Calculated properties

[PBEsol] β-Sn-type InSb, neutral indium-site vacancy (V_{In}), 32 atoms per supercell: average outward displacement of the defect's nearest neighbors = -0.090 Å, maximum atomic displacement in the host lattice = 0.255 Å
[LDA] CdHgSSe (space group P3m1, #156), neutral mercury-site vacancy (V_{Hg}), 36 atoms per supercell: average outward displacement of the defect's nearest neighbors = -0.304 Å, maximum atomic displacement in the host lattice = 0.361 Å
[PBEsol] Hg4ZnTe5 (space group Cm, #8), neutral mercury-site vacancy (V_{Hg}) (site 3 of 4), 30 atoms per supercell: average outward displacement of the defect's nearest neighbors = -0.312 Å, maximum atomic displacement in the host lattice = 0.323 Å
[PBEsol] beta-CoAl, neutral aluminum-site vacancy (V_{Al}), 32 atoms per supercell: average outward displacement of the defect's nearest neighbors = -0.014 Å, maximum atomic displacement in the host lattice = 0.038 Å
[PBEsol] open-framework Si (Si24), neutral vacancy (V_{Si}) (site 1 of 3), 60 atoms per supercell: average outward displacement of the defect's nearest neighbors = -0.251 Å, maximum atomic displacement in the host lattice = 0.438 Å
[PBEsol] GaAlSb2 (space group Pm, #6), neutral aluminum-site vacancy (V_{Al}) (site 1 of 3), 24 atoms per supercell: average outward displacement of the defect's nearest neighbors = -0.298 Å, maximum atomic displacement in the host lattice = 0.374 Å
[PBEsol] Ge5SiN8 (space group R-3m, #166), neutral germanium-site vacancy (V_{Ge}) (6-fold site), 28 atoms per supercell: average outward displacement of the defect's nearest neighbors = 0.135 Å, maximum atomic displacement in the host lattice = 0.209 Å
[PBEsol] HfZrCN (space group R3m, #160), neutral nitrogen-site vacancy (V_{N}), 28 atoms per supercell: average outward displacement of the defect's nearest neighbors = 0.063 Å, maximum atomic displacement in the host lattice = 0.068 Å
[PBEsol] K3Ta2NbO9 (space group P4/mmm, #123), neutral oxygen-site vacancy (V_{O}) (site 2 of 4), 30 atoms per supercell: average outward displacement of the defect's nearest neighbors = 0.164 Å, maximum atomic displacement in the host lattice = 0.167 Å
[PBE+D3(BJ)] Sb2S3 (space group R-3m), neutral S vacancy (3-fold site), 35-atom cell: average outward displacement of the defect's nearest neighbors = -0.128 Å, maximum atomic displacement in the host lattice = 0.149 Å
[PBEsol] Ge2Si3 (space group Cm, #8), neutral antisite silicon on the germanium sublattice (Si_{Ge}) (next to 4 Ge), 30 atoms per supercell: average outward displacement of the defect's nearest neighbors = -0.041 Å, maximum atomic displacement in the host lattice = 0.042 Å
[PBE] Sr2CrVO6 (space group Fm-3m, #225), neutral strontium-site vacancy (v_{Sr}), 40 atoms per supercell: average outward displacement of the defect's nearest neighbors = 0.029 Å, maximum atomic displacement in the host lattice = 0.192 Å
[r²SCAN+D3(BJ)] Mo2S3Se (space group Pm, #6), neutral selenium-site vacancy (V_{Se}), 36 atoms per supercell: average outward displacement of the defect's nearest neighbors = -0.019 Å, maximum atomic displacement in the host lattice = 0.114 Å
[PBEsol] GeSi2N4 (space group Pm, #6), neutral silicon-site vacancy (V_{Si}) (site 4 of 4), 28 atoms per supercell: average outward displacement of the defect's nearest neighbors = 0.159 Å, maximum atomic displacement in the host lattice = 0.200 Å
[PBE+D3(BJ)] TiZr3SSe7 (space group P3m1, #156), neutral selenium-site vacancy (V_{Se}) (site 3 of 7), 36 atoms per supercell: average outward displacement of the defect's nearest neighbors = 0.263 Å, maximum atomic displacement in the host lattice = 0.285 Å
[PBEsol] chalcopyrite CuGaSe2, neutral antisite gallium on the copper sublattice (Ga_{Cu}), 32 atoms per supercell: average outward displacement of the defect's nearest neighbors = 0.123 Å, maximum atomic displacement in the host lattice = 0.125 Å